Within PBE, orthorhombic ordered Mo₀.₅W₀.₅Si₂ (Cmmm) (remark: doubtful: it includes the strain energy of another functional's geometry) is found to have an energy relative to the composition-weighted average of WSi₂ and MoSi₂ in their I4/mmm forms of -1.606 meV/atom.